Computed values

Si₂Cl₆ adsorbate on the clean (0001) surface of cobalt (intact molecule, surface coverage 1.19 nm^-2) was studied in r2SCAN+rVV10 (remark: at best metastable, as a reacted form is lower in r2SCAN+rVV10), where its deformation energy of the surface equals 0.01 eV, its energy cost of distorting the adsorbate from its free geometry to its adsorbed geometry equals 0.08 eV, its interaction energy between the distorted adsorbate and distorted surface equals -0.77 eV and its ΔEc,nl on adsorption (nonlocal dispersion term) equals -0.62 eV. Within harmonic transition-state theory on optB88-vdW//rev-vdW-DF2, the reaction Ir(EtCp)(cod)* + H* → Ir(cod)* + EtCpH* on Si-terminated IrSi(011) (axes b < a < c) (EtCpH: 1-ethylcyclopentadiene, cod: 1,5-cyclooctadiene) (remark: the same calculation in rev-vdW-DF2 missed its lab check on barriers; the path may rise further; the barrier may be far too high, as the path may not begin at the reactant's lowest pose; only an estimate, as no saddle converged) is found to have a 200 °C forward rate constant per site at unit coverages, log10(k/s⁻¹) of -8.7, a 300 °C forward rate constant per site at unit coverages, log10(k/s⁻¹) of -5.1, a 400 °C forward rate constant per site at unit coverages, log10(k/s⁻¹) of -2.5 and a log10(k_rev/s⁻¹) at 300 °C, per site at unit coverages of -23.4. Within DD-PBE0 on HSE06 geometries, Al_Si in beta-N₄Si₃ (charge 0, spin 1/2, about Cs symmetry, nucleus: Si with 4 N at 1.72 to 1.74 Å, 4.31 Å from the atom with the most spin, mean of 2 alike) is found to have a N↑ − N↓ in the atom's Voronoi cell of 0.000 electrons. an isolated Y⁰–Te⁰ atom pair (lowest-energy state found, zero impact parameter, as a function of c.m. collision energy) was studied in scalar-relativistic CCSD(T) (remark: not checked against measurements; less sure, as one determinant describes the pair poorly), where its minimum internuclear distance at a collision energy of 30 eV equals 1.570 Å. Within ωB97M-V//r2SCAN+rVV10, the reaction AlCl3* → AlCl3(g) at the added Al atom (originally bonded to 5 F) on α-AlF3(01-12) with one added AlF3 unit (1.92 nm² cell) (remark: not checked against measurements; a state may be metastable) is found to have an energy change on desorption of the etch product of 2.79 eV. Within ωB97M-V//ωB97X-D3(BJ), gaseous Sn(O)Me⁺ (rearranged, cation of: methyloxotin) is found to have a ground state multiplicity M of 1. Within LAK, epsilon-NiIn [P6/mmm] (r2SCAN structure) is found to have a ρλ along the a axis at constant λ of 36.5 ×10⁻¹⁶ Ω m², a resistivity–mean free path product for transport along c, constant-λ approximation of 6.09 ×10⁻¹⁶ Ω m² and a ρλ product (constant mean free path, from the direction-averaged conductivity) of 13.7 ×10⁻¹⁶ Ω m². Within r2SCAN with semicore states, an O atom (bonded to 1 In and 2 Zn at 1.80 to 2.12 Å) in low-density a-InGaZnO₄ (ρ = 4.75 g/cm³) (defect-free quenched configuration #7) (remark: such values missed their lab check; a learned potential made the glass; the sign means little, as η is near 1) is found to have a ¹⁷O quadrupolar coupling constant C_Q of 5.01 MHz.